First-principles data

| formula | case | method | product Si–Ge distance for the shorter of the two bonds formed in the reaction [Å] | r(Si-Ge) of the longer of the two newly formed bonds in the final state [Å] |
|---|---|---|---|---|
| clean Ge(001)-(2×1) surface | reaction SiCl2(g) → SiCl2* (addition to dangling bonds; the Si atom bridges the two sites) at the two atoms of one dimer (bare Ge and bare Ge), 2.56 nm² cell | r²SCAN+rVV10 | 2.35 | 2.37 |